Relaxed structures from a DFT study of an As vacancy near the interface of Al2O3 on As-terminated In0.5Ga0.5As(001)

They can include metastable forms and reference structures, such as a clean host or a free molecule. Learned potentials proposed many of the starting structures, and made any amorphous part.

A periodic cell (Al58As55Ga24H4In24O81, charge -2, net moment 1 μB), relaxed in r2SCAN:
246
Lattice="11.849 0 0 0 11.7451 0 -0.5169 -0.4714 31.2563" pbc="T T T"
As 0.963 0.701 0.225
As 7.949 2.044 0.237
As 4.134 4.627 0.175
As 8.136 7.693 0.257
As 10.642 4.751 0.393
H 5.243 5.642 0.405
As 0.662 6.43 0.507
As 3.485 9.302 0.621
As 9.621 9.651 0.655
In 11.804 2.691 1.594
In 5.793 8.653 1.585
Ga 2.658 11.401 1.628
In 5.732 2.86 1.721
Ga 8.534 11.694 1.764
Ga 2.629 5.623 1.901
Ga 9.012 5.866 1.863
In 11.694 8.534 1.925
As 4.116 1.216 3.051
As 10.093 1.315 3.133
As 7.397 4.353 3.135
As 4.194 7.093 3.181
As 7.269 10.105 3.224
As 1.428 4.042 3.319
As 1.41 10.055 3.331
As 10.139 7.195 3.541
Ga 8.704 2.759 4.62
Ga 2.855 2.647 4.721
In 5.72 5.641 4.738
Ga 2.824 8.532 4.7
In 11.598 11.546 4.708
In 5.664 11.562 4.701
In 11.735 5.561 4.832
Ga 8.656 8.67 4.807
As 7.326 1.293 6.104
As 1.433 1.209 6.164
As 4.175 4.125 6.207
As 10.05 4.133 6.21
As 1.481 7.094 6.22
As 7.294 7.15 6.208
As 4.157 9.992 6.179
As 10.05 10.098 6.233
Ga 2.784 11.451 7.626
Ga 8.671 11.583 7.636
In 5.763 2.681 7.712
In 11.721 2.702 7.696
Ga 2.807 5.606 7.704
Ga 8.687 5.667 7.653
In 11.677 8.568 7.668
In 5.719 8.554 7.777
As 4.145 1.142 9.077
As 10.05 1.255 9.101
As 7.336 4.219 9.135
As 10.066 7.112 9.137
As 1.432 10.024 9.137
As 7.344 10.109 9.125
As 1.489 4.142 9.187
As 4.178 6.988 9.243
Ga 8.674 2.715 10.584
In 11.669 5.612 10.613
Ga 2.8 8.535 10.623
Ga 8.709 8.651 10.601
In 11.634 11.509 10.564
In 5.818 -0.145 10.667
Ga 2.937 2.647 10.659
In 5.745 5.505 10.846
As 1.316 1.308 11.971
As 7.316 7.208 12.049
As 4.163 10.059 12.027
As 7.154 1.584 12.131
As 10.032 4.182 12.077
As 1.432 7.058 12.092
As 10.041 10.136 12.076
In 4.596 3.506 12.639
Ga 2.764 -0.114 13.347
Ga 8.661 0.073 13.431
Ga 8.591 5.663 13.493
In -0.176 8.618 13.535
In -0.173 2.773 13.591
In 5.724 8.624 13.61
Ga 2.782 5.584 13.653
As 4.139 1.51 14.577
As 1.431 10.241 14.844
As 7.409 10.288 14.848
As 7.132 4.251 14.882
As 9.939 7.145 14.896
As 10.096 1.343 15.123
As 4.008 7.152 15.058
As 1.332 4.23 15.215
In 5.634 -0.026 16.178
Ga 8.621 2.985 16.333
Ga 8.775 8.823 16.324
Ga 2.787 2.512 16.385
Ga 2.854 8.921 16.362
In 5.667 5.72 16.533
In 11.486 5.817 16.522
In -0.11 -0.213 16.597
As 0.745 8.004 17.549
As 6.583 8.056 17.516
H 8.408 0.343 17.67
As 7.328 1.406 17.711
As 2.119 0.59 17.778
As 4.551 3.514 17.794
As 4.73 9.796 17.833
As 10.633 9.5 17.946
As 9.959 4.539 18.272
H 1.029 7.699 19.009
Al 2.985 4.02 19.416
O 9.591 -0.19 19.741
O 1.391 4.728 19.754
O 6.889 5.945 19.825
Al -0.183 3.802 19.852
Al 6.923 7.89 19.898
O 0.002 2.008 19.956
Al 8.648 5.753 19.968
Al 1.586 1.104 20.07
Al 7.479 1.788 20.122
O 6.938 9.65 20.213
O 4.484 0.444 20.33
O 8.772 7.529 20.41
Al 10.406 1.099 20.48
O 9.135 2.374 20.522
Al 8.312 10.72 20.509
Al 5.581 10.873 20.523
Al 4.521 2.09 20.639
O 3.815 5.218 20.555
O 2.713 2.573 20.683
O 6.153 2.87 20.677
O 7.099 0.224 20.891
Al 5.479 5.788 20.862
Al 2.126 5.894 21.037
O 5.448 7.553 21.076
O 1.143 -0.066 21.279
O 2.626 7.573 21.402
O 11.157 3.888 21.601
O 8.754 5.003 21.608
O 0.381 6.436 21.608
Al 9.845 8.3 21.65
O -0.302 8.944 21.837
O 9.132 9.929 21.873
Al 9.339 3.363 22.011
Al 4.146 8.367 21.986
O 4.72 10.087 21.971
O 10.506 0.785 22.269
O 4.442 2.722 22.448
Al 6.196 3.37 22.434
O 6.25 5.178 22.401
Al 1.078 7.9 22.385
Al 0.66 10.45 22.357
O 1.994 4.808 22.495
Al 2.719 3.218 22.636
Al 0.195 5.024 22.624
O 7.811 2.601 22.658
Al 7.936 5.946 22.91
O 9.304 7.21 22.985
O 1.934 9.444 23.03
Al 9.755 10.926 23.188
Al 11.429 1.898 23.313
O 1.258 2.464 23.278
Al 4.805 11.026 23.529
O 5.9 0.786 23.736
O 10.109 3.036 23.679
O 4.111 7.76 23.698
O 11.419 10.773 23.808
O 8.481 0.066 24.001
Al 7.477 1.523 24.009
O 3.54 0.557 24.086
O 1.244 7.341 24.085
O 7.104 7.108 24.216
O 6.121 3.188 24.299
O -0.395 5.207 24.313
O 6.143 10.046 24.334
Al 4.642 1.988 24.399
O 8.323 4.902 24.384
Al 2.596 8.608 24.546
O 9.075 9.476 24.527
O 3.239 3.325 24.588
Al 8.828 7.756 24.619
Al 5.405 7.217 24.758
O 3.781 10.01 24.82
Al 9.966 4.331 24.897
Al 7.725 10.477 24.93
O -0.005 1.439 24.989
Al 6.688 4.656 25.092
Al 1.559 2.43 25.17
O 5.128 5.514 25.252
Al 0.837 6.112 25.305
Al -0.11 -0.244 25.381
Al 3.036 -0.26 25.641
O 7.906 1.693 25.806
Al 3.614 4.637 25.78
O 2.497 5.93 25.923
O 1.372 10.768 25.917
O 9.589 6.999 25.955
Al 5.328 9.881 25.955
O 4.952 1.995 26.24
O 1.004 3.715 26.216
O 2.47 1.333 26.261
O 5.335 8.123 26.291
O 2.265 8.469 26.309
O 9.872 3.485 26.446
O 10.344 0.074 26.473
Al 9.538 1.695 26.591
O 7.122 10.273 26.568
O 6.828 4.116 26.74
Al 6.561 2.352 26.762
O 0.322 6.737 26.888
O 4.425 11.135 26.858
Al 10.611 7.569 27.239
O 11.168 9.271 27.259
Al 1.164 9.582 27.328
O 3.524 3.877 27.43
Al 3.517 2.056 27.514
Al 2.167 7.006 27.46
Al 1.127 3.676 27.955
Al 5.224 7.641 28.024
Al 10.649 10.848 27.978
O 3.855 6.546 28.234
Al 7.71 10.033 28.232
Al 9.711 3.723 28.307
Al 6.774 4.871 28.333
O 9.392 1.949 28.363
O 6.909 2.047 28.429
O 6.609 6.606 28.397
O 8.43 8.48 28.363
O 0.491 11.154 28.358
O 1.867 2.147 28.602
O 1.794 8.467 28.647
Al 4.766 11.234 28.624
O -0.472 4.118 28.666
O 8.483 4.935 28.745
O 1.702 5.315 28.684
O 9.066 11.13 28.7
O 10.372 6.771 28.83
O 4.722 9.177 28.764
O 4.47 1.356 28.878
Al 3.637 4.906 28.962
O 6.562 11.186 28.981
Al 8.463 6.875 29.094
Al 8.007 0.818 29.2
O 5.441 4.124 29.2
O 2.999 11.05 29.181
Al 1.576 0.474 29.349
Al -0.06 5.738 29.352
Al 3.083 9.285 29.582
Al 5.672 2.378 29.708
H 9.548 9.388 30.486

A periodic cell (Al58As55Ga24H4In24O81, charge +3), relaxed in HSE06:
246
Lattice="11.849 0 0 0 11.7451 0 -0.5169 -0.4714 31.2563" pbc="T T T"
As 0.911 0.703 0.22
As 4.153 4.702 0.209
As 7.969 2.063 0.262
As 8.114 7.728 0.268
As 10.636 4.811 0.392
H 5.251 5.731 0.427
As 0.646 6.471 0.475
As 3.453 9.31 0.639
As 9.59 9.677 0.639
In 11.795 2.733 1.527
In 5.8 8.715 1.506
In 5.713 2.916 1.64
Ga 2.648 11.443 1.573
Ga 8.514 -0.016 1.719
Ga 9.003 5.917 1.848
In 11.69 8.586 1.837
Ga 2.609 5.699 1.863
As 4.112 1.276 2.985
As 10.081 1.364 3.084
As 7.373 4.386 3.081
As 4.182 7.177 3.134
As 7.245 10.151 3.188
As 1.403 4.094 3.262
As 1.383 10.103 3.272
As 10.139 7.278 3.493
Ga 8.674 2.804 4.518
Ga 2.83 2.683 4.607
In 5.717 5.713 4.622
Ga 2.797 8.599 4.61
In 5.656 11.639 4.596
In 11.57 11.585 4.61
In 11.726 5.635 4.714
Ga 8.646 8.742 4.728
As 1.405 1.256 6.082
As 7.317 1.334 6.051
As 4.164 4.184 6.085
As 10.022 4.219 6.089
As 1.444 7.168 6.141
As 7.274 7.208 6.13
As 4.125 10.102 6.089
As 10.036 10.165 6.18
In 11.632 2.738 7.496
In 5.738 2.764 7.543
Ga 2.802 5.654 7.496
Ga 8.705 5.751 7.513
Ga 2.729 11.505 7.526
Ga 8.66 -0.107 7.56
In 11.655 8.641 7.566
In 5.707 8.682 7.597
As 4.161 1.226 8.991
As 10.061 1.315 9.037
As 7.368 4.221 9.003
As 1.352 4.285 8.992
As 4.077 7.134 9.056
As 10.036 7.198 9.055
As 1.395 10.096 9.077
As 7.315 10.167 9.059
Ga 2.429 2.459 10.118
In 6.048 6.027 10.246
In 11.645 -0.151 10.505
Ga 8.756 2.812 10.488
In 11.57 5.678 10.514
Ga 2.771 8.637 10.534
Ga 8.712 8.732 10.518
In 5.741 -0.16 10.571
As 1.361 1.397 11.999
As 7.379 1.384 11.957
As 10.054 4.209 12.033
As 1.321 7.162 11.954
As 4.18 10.054 11.967
As 10.077 10.179 12.023
As 7.342 7.276 12.067
Ga 2.802 -0.161 13.261
Ga 8.692 5.711 13.42
Ga 8.774 -0.019 13.481
In -0.216 8.683 13.499
In -0.223 2.82 13.599
In 5.743 8.717 13.598
In 6.151 2.595 13.882
Ga 2.274 6.032 13.86
As 4.088 1.328 14.741
As 1.406 10.284 14.771
As 9.953 7.187 14.88
As 7.379 10.336 14.9
As 4.037 7.179 14.955
As 7.38 4.496 15.144
As 10.104 1.367 15.153
As 1.268 4.263 15.21
Ga 8.75 8.832 16.317
Ga 2.83 8.954 16.274
In 5.607 -0.103 16.404
Ga 2.781 2.577 16.451
In -0.101 -0.204 16.587
Ga 8.74 2.957 16.589
In 5.484 5.764 16.638
In 11.44 5.857 16.569
As 0.735 8.043 17.482
As 6.555 8.029 17.503
As 2.125 0.568 17.718
As 4.588 3.559 17.718
H 8.401 0.336 17.767
As 7.314 1.395 17.842
As 4.654 9.656 17.826
As 10.624 9.523 17.899
As 9.996 4.515 18.294
H 1.073 7.782 18.933
Al 3.043 3.961 19.449
O 9.63 -0.211 19.737
O 1.437 4.674 19.753
O 6.875 5.939 19.814
O 0.021 1.974 19.932
Al -0.121 3.755 19.902
Al 6.919 7.882 19.923
Al 1.586 1.05 20.037
Al 8.621 5.742 20.005
O 6.956 9.66 20.174
O 4.578 0.335 20.319
Al 7.476 1.78 20.326
O 8.78 7.515 20.394
Al 10.43 1.075 20.513
O 2.792 2.447 20.474
O 9.162 2.369 20.524
Al 8.371 10.695 20.522
O 3.841 5.179 20.55
O 6.049 2.794 20.73
Al 5.692 10.853 20.73
Al 4.474 1.926 20.824
Al 5.48 5.784 20.885
O 7.18 0.179 21.025
Al 2.154 5.85 21.053
O 5.459 7.553 21.085
O 1.145 -0.129 21.23
O 2.654 7.528 21.409
O 11.174 3.878 21.611
O 8.746 4.98 21.614
O 0.412 6.393 21.6
Al 9.856 8.257 21.673
O -0.291 8.893 21.835
O 9.158 9.887 21.875
Al 9.353 3.347 22.031
Al 4.146 8.34 22.036
O 4.763 10.05 22.058
O 10.532 0.783 22.283
O 6.241 5.149 22.399
Al 1.098 7.863 22.39
Al 0.662 10.413 22.351
O 4.358 2.68 22.512
Al 6.15 3.352 22.474
O 2.01 4.788 22.519
O 7.779 2.557 22.601
Al 0.206 5.012 22.655
Al 2.734 3.28 22.937
Al 7.923 5.912 22.944
O 9.281 7.179 22.988
O 1.949 9.409 23.021
Al 9.739 10.841 23.243
Al 11.421 1.876 23.362
O 1.254 2.46 23.371
Al 4.799 10.988 23.623
O 5.894 0.771 23.73
O 10.096 3.025 23.686
O 4.113 7.728 23.73
O 11.424 10.741 23.807
O 8.48 0.039 24.01
Al 7.481 1.496 24.004
O 1.241 7.311 24.091
O 3.553 0.522 24.158
O 7.096 7.074 24.233
O 6.118 3.163 24.308
O -0.387 5.181 24.34
O 8.311 4.863 24.396
O 6.143 10.042 24.405
Al 4.657 1.933 24.483
O 9.057 9.459 24.52
Al 8.813 7.735 24.626
Al 2.586 8.581 24.568
O 3.257 3.315 24.691
Al 5.403 7.195 24.8
Al 9.963 4.315 24.92
O 3.774 9.97 24.87
O -0.041 1.395 25.031
Al 7.728 10.475 24.983
Al 6.683 4.629 25.128
Al 1.505 2.368 25.279
O 5.126 5.491 25.286
Al 0.819 6.12 25.343
Al -0.129 -0.299 25.401
Al 3.03 -0.304 25.702
O 7.908 1.673 25.801
Al 3.621 4.638 25.867
O 9.594 6.986 25.948
O 1.361 10.736 25.938
O 2.471 5.899 25.96
Al 5.337 9.85 26.02
O 2.471 1.292 26.318
O 4.965 1.961 26.286
O 0.986 3.664 26.29
O 5.344 8.093 26.332
O 2.228 8.43 26.32
O 10.323 0.031 26.487
O 9.865 3.459 26.456
Al 9.541 1.667 26.6
O 7.13 10.257 26.616
Al 6.579 2.323 26.781
O 6.821 4.086 26.768
O 0.302 6.705 26.945
O 4.424 11.103 26.902
Al 10.584 7.559 27.255
O 11.154 9.25 27.272
Al 1.142 9.547 27.346
O 3.537 3.849 27.483
Al 2.163 6.987 27.487
Al 3.517 2.03 27.564
Al 1.117 3.642 28.02
Al 10.643 10.824 27.998
Al 5.223 7.612 28.063
Al 9.704 3.702 28.31
O 3.849 6.519 28.256
Al 7.71 10.012 28.275
O 9.393 1.924 28.371
O 6.923 2.017 28.444
Al 6.768 4.836 28.365
O 6.602 6.572 28.441
O 8.417 8.456 28.383
O 0.486 11.118 28.379
O 1.876 2.121 28.652
O 11.361 4.101 28.701
O 1.703 5.28 28.724
O 1.793 8.444 28.662
O 9.071 11.105 28.738
Al 4.772 11.211 28.664
O 8.475 4.905 28.768
O 10.34 6.755 28.838
O 4.724 9.149 28.803
O 4.475 1.328 28.919
Al 3.628 4.889 28.992
O 6.568 11.167 29.031
Al 8.445 6.847 29.091
Al 8.021 0.795 29.209
O 5.445 4.09 29.245
O 3.001 11.033 29.217
Al -0.069 5.745 29.305
Al 1.571 0.443 29.357
Al 3.076 9.268 29.587
Al 5.689 2.347 29.702
H 9.47 9.419 30.463

A periodic cell (Al58As55Ga24H4In24O81, charge +2, net moment 1 μB), relaxed in HSE06:
246
Lattice="11.849 0 0 0 11.7451 0 -0.5169 -0.4714 31.2563" pbc="T T T"
As 0.925 0.698 0.228
As 4.148 4.68 0.211
As 7.965 2.053 0.261
As 8.119 7.714 0.276
As 10.635 4.787 0.398
H 5.249 5.706 0.434
As 0.643 6.452 0.493
As 3.458 9.298 0.638
As 9.594 9.662 0.654
In 11.797 2.716 1.55
In 5.795 8.694 1.529
Ga 2.652 11.426 1.592
In 5.713 2.89 1.664
Ga 8.515 11.714 1.738
Ga 2.61 5.676 1.882
Ga 9.004 5.895 1.859
In 11.687 8.563 1.869
As 4.115 1.248 3.014
As 10.082 1.347 3.1
As 7.372 4.368 3.097
As 4.182 7.154 3.153
As 7.246 10.131 3.203
As 1.403 4.076 3.286
As 1.389 10.084 3.29
As 10.138 7.247 3.515
Ga 8.675 2.786 4.545
Ga 2.839 2.671 4.639
Ga 2.802 8.58 4.642
In 5.649 11.596 4.64
In 11.574 11.564 4.632
In 5.711 5.686 4.653
In 11.722 5.607 4.76
Ga 8.642 8.713 4.752
As 1.413 1.233 6.096
As 7.315 1.311 6.064
As 4.164 4.167 6.125
As 10.005 4.198 6.132
As 4.141 10.043 6.145
As 1.455 7.142 6.17
As 7.269 7.182 6.153
As 10.039 10.139 6.192
In 11.641 2.716 7.517
Ga 2.737 11.48 7.549
In 5.764 2.754 7.58
Ga 2.826 5.662 7.565
Ga 8.671 5.731 7.574
In 11.659 8.616 7.59
Ga 8.66 11.613 7.574
In 5.706 8.591 7.689
As 4.167 1.209 9
As 10.077 1.279 9.039
As 1.351 4.269 9.009
As 7.336 4.224 9.068
As 10.036 7.176 9.074
As 1.411 10.061 9.092
As 7.311 10.144 9.069
As 4.146 7.022 9.176
Ga 2.449 2.457 10.141
Ga 8.745 2.775 10.466
In 11.566 5.655 10.543
Ga 2.797 8.588 10.537
Ga 8.68 8.689 10.526
In 11.644 11.55 10.516
In 5.75 11.573 10.588
In 5.799 5.6 10.671
As 1.344 1.38 11.992
As 7.364 1.397 11.96
As 10.019 4.202 12.037
As 1.32 7.156 11.967
As 7.301 7.233 12.039
As 4.171 10.05 11.979
As 10.046 10.164 12.028
Ga 2.815 -0.129 13.276
Ga 8.676 5.751 13.429
Ga 8.756 0.006 13.481
In 5.933 2.935 13.51
In -0.209 8.697 13.501
In -0.224 2.835 13.58
In 5.761 8.7 13.582
Ga 2.316 6.016 13.843
As 4.133 1.407 14.669
As 1.418 10.297 14.774
As 9.971 7.197 14.886
As 7.39 10.328 14.886
As 4.038 7.201 14.969
As 10.11 1.375 15.138
As 7.337 4.501 15.09
As 1.278 4.265 15.199
In 5.615 -0.065 16.319
Ga 8.76 8.839 16.317
Ga 2.839 8.972 16.286
Ga 2.804 2.576 16.408
Ga 8.698 2.962 16.51
In -0.092 -0.191 16.578
In 5.505 5.775 16.619
In 11.455 5.862 16.565
As 6.557 8.049 17.502
As 0.744 8.052 17.489
H 8.399 0.349 17.734
As 2.137 0.59 17.711
As 4.583 3.573 17.717
As 7.308 1.405 17.797
As 4.676 9.713 17.809
As 10.635 9.536 17.9
As 9.985 4.519 18.277
H 1.077 7.793 18.942
Al 3.034 3.971 19.438
O 9.617 -0.199 19.733
O 1.43 4.685 19.751
O 6.879 5.944 19.813
O 0.015 1.981 19.929
Al -0.133 3.765 19.885
Al 6.918 7.885 19.913
Al 1.588 1.064 20.031
Al 8.628 5.748 19.995
O 6.952 9.66 20.182
O 4.555 0.351 20.324
Al 7.469 1.78 20.257
O 8.78 7.521 20.393
Al 10.422 1.085 20.503
O 9.148 2.372 20.521
O 2.783 2.471 20.502
Al 8.358 10.703 20.516
O 3.838 5.185 20.551
O 6.064 2.801 20.724
Al 5.671 10.857 20.693
Al 4.479 1.949 20.809
Al 5.481 5.786 20.879
O 7.161 0.192 20.989
Al 2.15 5.856 21.049
O 5.456 7.553 21.082
O 1.145 -0.117 21.226
O 2.65 7.536 21.408
O 11.171 3.88 21.603
O 8.748 4.987 21.611
O 0.408 6.401 21.601
Al 9.852 8.268 21.666
O -0.294 8.903 21.833
O 9.154 9.9 21.87
Al 9.347 3.351 22.025
Al 4.147 8.344 22.027
O 4.758 10.056 22.045
O 10.527 0.787 22.276
Al 0.662 10.423 22.344
O 6.244 5.153 22.397
Al 1.096 7.872 22.386
O 4.372 2.687 22.507
Al 6.162 3.355 22.469
O 2.007 4.793 22.516
O 7.789 2.574 22.626
Al 0.202 5.013 22.646
Al 2.736 3.278 22.903
Al 7.925 5.917 22.937
O 9.282 7.188 22.985
O 1.946 9.418 23.019
Al 9.742 10.858 23.231
Al 11.424 1.882 23.349
O 1.258 2.461 23.356
Al 4.801 10.995 23.609
O 5.898 0.775 23.734
O 10.104 3.032 23.681
O 4.113 7.736 23.725
O 11.424 10.75 23.802
O 8.482 0.046 24.01
Al 7.482 1.502 24.008
O 3.554 0.529 24.149
O 1.243 7.322 24.087
O 7.096 7.079 24.231
O 6.115 3.171 24.31
O -0.387 5.188 24.334
O 8.315 4.873 24.396
O 6.144 10.045 24.396
Al 4.657 1.943 24.473
O 9.059 9.464 24.515
Al 8.815 7.741 24.623
Al 2.587 8.589 24.562
O 3.252 3.319 24.675
Al 5.403 7.199 24.794
Al 9.965 4.318 24.915
O 3.776 9.978 24.862
O -0.035 1.403 25.02
Al 7.728 10.477 24.974
Al 6.684 4.636 25.123
Al 1.513 2.377 25.263
O 5.126 5.496 25.283
Al 0.822 6.126 25.333
Al -0.126 -0.289 25.395
Al 3.032 -0.296 25.693
O 7.906 1.676 25.805
Al 3.619 4.639 25.856
O 1.362 10.743 25.934
O 2.473 5.904 25.954
O 9.593 6.997 25.95
Al 5.337 9.855 26.011
O 2.473 1.299 26.31
O 4.962 1.969 26.282
O 0.988 3.669 26.282
O 5.342 8.098 26.327
O 2.233 8.439 26.316
O 10.329 0.041 26.485
O 9.866 3.463 26.454
Al 9.539 1.672 26.601
O 7.132 10.256 26.608
Al 6.575 2.33 26.781
O 6.821 4.094 26.766
O 0.306 6.715 26.931
O 4.426 11.108 26.896
Al 10.59 7.561 27.255
O 11.157 9.255 27.273
Al 1.145 9.554 27.343
O 3.533 3.855 27.477
Al 2.161 6.992 27.482
Al 3.515 2.035 27.56
Al 1.118 3.647 28.012
Al 10.646 10.83 27.995
Al 5.221 7.615 28.059
Al 9.703 3.706 28.31
O 3.847 6.523 28.255
Al 7.712 10.014 28.269
O 9.391 1.929 28.37
O 6.92 2.024 28.445
Al 6.767 4.843 28.363
O 6.601 6.577 28.439
O 8.418 8.459 28.388
O 0.488 11.125 28.378
O 1.875 2.124 28.647
O 11.362 4.101 28.698
O 1.699 5.284 28.723
O 1.794 8.449 28.658
O 9.071 11.11 28.731
Al 4.771 11.214 28.659
O 8.475 4.91 28.766
O 10.347 6.755 28.839
O 4.723 9.153 28.798
O 4.475 1.332 28.914
Al 3.627 4.891 28.992
O 6.568 11.169 29.021
Al 8.448 6.851 29.099
Al 8.017 0.798 29.209
O 5.442 4.095 29.242
O 3.003 11.035 29.214
Al -0.071 5.738 29.326
Al 1.573 0.447 29.361
Al 3.078 9.27 29.589
Al 5.685 2.351 29.707
H 9.483 9.408 30.48

A periodic cell (Al58As55Ga24H4In24O81, charge +1), relaxed in HSE06:
246
Lattice="11.849 0 0 0 11.7451 0 -0.5169 -0.4714 31.2563" pbc="T T T"
As 0.944 0.702 0.232
As 4.149 4.665 0.204
As 7.961 2.049 0.254
As 8.128 7.707 0.281
As 10.644 4.778 0.4
H 5.252 5.689 0.426
As 0.65 6.446 0.499
As 3.468 9.295 0.633
As 9.601 9.656 0.666
In 5.797 8.684 1.549
In 11.805 2.711 1.566
Ga 2.661 11.416 1.605
In 5.716 2.878 1.684
Ga 8.518 11.708 1.753
Ga 2.618 5.663 1.891
Ga 9.011 5.882 1.868
In 11.689 8.552 1.893
As 4.123 1.231 3.038
As 10.088 1.339 3.111
As 7.377 4.359 3.111
As 4.189 7.14 3.166
As 7.252 10.12 3.218
As 1.41 4.068 3.303
As 1.4 10.073 3.304
As 10.143 7.226 3.532
Ga 8.681 2.774 4.57
Ga 2.849 2.665 4.666
In 5.714 5.673 4.68
Ga 2.812 8.568 4.669
In 5.654 11.572 4.678
In 11.581 11.553 4.65
In 11.728 5.591 4.796
Ga 8.644 8.691 4.778
As 1.423 1.218 6.113
As 7.317 1.304 6.085
As 4.171 4.157 6.156
As 10.004 4.186 6.16
As 1.472 7.126 6.196
As 7.271 7.165 6.181
As 4.161 10.003 6.187
As 10.046 10.122 6.204
In 11.644 2.699 7.541
In 5.794 2.768 7.625
Ga 2.853 5.665 7.623
Ga 8.65 5.7 7.626
In 11.667 8.6 7.613
Ga 2.753 11.463 7.571
Ga 8.662 11.593 7.593
In 5.701 8.523 7.768
As 4.182 1.198 9.013
As 1.352 4.259 9.027
As 10.078 1.26 9.052
As 7.301 4.259 9.144
As 10.04 7.165 9.088
As 1.43 10.039 9.108
As 7.31 10.129 9.085
As 4.202 6.927 9.288
Ga 2.457 2.443 10.152
Ga 8.717 2.751 10.47
Ga 8.662 8.659 10.55
In 11.646 11.524 10.525
In 11.564 5.644 10.57
Ga 2.829 8.557 10.551
In 5.78 11.581 10.622
In 5.649 5.32 10.97
As 1.337 1.367 11.991
As 7.33 1.442 12.011
As 9.995 4.2 12.046
As 1.321 7.157 11.983
As 7.258 7.181 11.987
As 4.174 10.057 11.993
As 10.033 10.158 12.033
In 5.722 3.231 13.174
Ga 2.839 -0.096 13.298
Ga 8.644 5.773 13.437
Ga 8.742 0.028 13.47
In -0.205 8.712 13.513
In -0.223 2.847 13.568
In 5.788 8.678 13.553
Ga 2.334 6.019 13.851
As 4.189 1.495 14.593
As 1.436 10.31 14.783
As 9.972 7.202 14.887
As 7.402 10.319 14.869
As 7.278 4.456 15.018
As 4.049 7.215 14.984
As 10.119 1.376 15.127
As 1.288 4.266 15.198
In 5.62 -0.031 16.237
Ga 8.772 8.848 16.318
Ga 2.852 8.982 16.298
Ga 2.839 2.572 16.37
Ga 8.66 2.963 16.433
In -0.076 -0.175 16.58
In 5.547 5.768 16.595
In 11.459 5.866 16.557
As 0.751 8.057 17.492
As 6.562 8.064 17.495
H 8.4 0.355 17.702
As 2.155 0.618 17.719
As 4.581 3.576 17.733
As 7.308 1.409 17.757
As 4.704 9.762 17.793
As 10.649 9.547 17.904
As 9.972 4.52 18.259
H 1.079 7.789 18.946
Al 3.023 3.98 19.436
O 9.6 -0.191 19.727
O 1.42 4.693 19.747
O 6.881 5.948 19.81
O 0.011 1.986 19.93
Al -0.149 3.774 19.865
Al 6.915 7.888 19.9
Al 1.59 1.078 20.04
Al 8.633 5.752 19.981
Al 7.469 1.782 20.202
O 6.944 9.658 20.186
O 4.525 0.372 20.321
O 8.778 7.526 20.389
Al 10.413 1.089 20.491
O 9.14 2.374 20.513
Al 8.341 10.71 20.509
O 2.767 2.507 20.578
O 3.833 5.192 20.553
Al 5.643 10.861 20.643
O 6.085 2.815 20.709
Al 4.493 1.976 20.784
O 7.136 0.203 20.949
Al 5.481 5.787 20.87
Al 2.144 5.864 21.044
O 5.452 7.553 21.075
O 1.142 -0.109 21.228
O 2.644 7.544 21.404
O 11.163 3.886 21.59
O 8.749 4.992 21.603
O 0.404 6.408 21.599
Al 9.845 8.279 21.658
O -0.301 8.911 21.833
O 9.147 9.911 21.863
Al 9.345 3.354 22.014
Al 4.146 8.349 22.014
O 4.748 10.063 22.022
O 10.519 0.784 22.267
Al 0.658 10.428 22.34
O 6.247 5.158 22.392
Al 1.09 7.877 22.382
O 4.402 2.687 22.499
Al 6.179 3.358 22.459
O 2.002 4.791 22.504
O 7.798 2.581 22.634
Al 0.2 5.012 22.633
Al 2.731 3.25 22.814
Al 7.928 5.922 22.926
O 9.279 7.196 22.979
O 1.938 9.424 23.017
Al 9.742 10.873 23.218
Al 11.425 1.879 23.333
O 1.256 2.453 23.321
Al 4.803 11 23.588
O 5.901 0.774 23.737
O 10.111 3.033 23.67
O 4.113 7.742 23.715
O 11.422 10.76 23.799
O 8.482 0.051 24.007
Al 7.481 1.509 24.009
O 3.553 0.534 24.128
O 1.245 7.324 24.082
O 7.095 7.078 24.229
O 6.123 3.174 24.306
O -0.388 5.191 24.323
Al 4.653 1.954 24.449
O 8.321 4.878 24.389
O 6.141 10.041 24.379
O 9.058 9.468 24.508
O 3.241 3.317 24.635
Al 8.814 7.745 24.618
Al 2.587 8.593 24.553
Al 5.399 7.199 24.783
O 3.776 9.985 24.848
Al 9.969 4.315 24.903
O -0.023 1.413 25.005
Al 7.724 10.477 24.959
Al 6.686 4.644 25.111
Al 1.53 2.392 25.227
O 5.122 5.495 25.267
Al 0.827 6.12 25.32
Al -0.12 -0.275 25.388
Al 3.033 -0.287 25.675
O 7.906 1.68 25.805
Al 3.611 4.632 25.826
O 2.481 5.911 25.942
O 9.59 7.007 25.949
O 1.364 10.751 25.928
Al 5.333 9.857 25.995
O 2.474 1.308 26.289
O 4.958 1.981 26.265
O 0.998 3.681 26.256
O 5.338 8.1 26.316
O 2.238 8.447 26.309
O 9.868 3.466 26.446
O 10.338 0.053 26.481
Al 9.537 1.677 26.598
O 7.129 10.255 26.594
Al 6.57 2.341 26.771
O 6.823 4.104 26.756
O 0.311 6.72 26.913
O 4.425 11.114 26.881
Al 10.599 7.561 27.248
O 11.159 9.259 27.27
Al 1.149 9.562 27.337
Al 3.514 2.04 27.543
O 3.527 3.86 27.459
Al 2.162 6.997 27.47
Al 1.122 3.654 27.989
Al 5.221 7.62 28.05
Al 10.648 10.836 27.989
O 3.846 6.529 28.249
Al 9.704 3.711 28.305
Al 7.711 10.02 28.257
O 9.389 1.936 28.366
O 6.916 2.032 28.436
Al 6.768 4.85 28.354
O 6.601 6.584 28.432
O 8.415 8.465 28.392
O 0.49 11.131 28.373
O 1.873 2.128 28.629
O 1.797 8.456 28.65
Al 4.77 11.22 28.644
O 11.366 4.103 28.683
O 1.699 5.288 28.712
O 9.069 11.117 28.717
O 8.476 4.916 28.759
O 10.354 6.757 28.833
O 4.724 9.159 28.785
O 4.473 1.338 28.899
Al 3.626 4.893 28.979
O 6.566 11.176 29.005
Al 8.452 6.858 29.101
Al 8.012 0.803 29.202
O 5.439 4.101 29.227
O 3.005 11.039 29.206
Al -0.07 5.732 29.335
Al 1.576 0.453 29.357
Al 3.081 9.274 29.585
Al 5.681 2.357 29.703
H 9.496 9.404 30.493
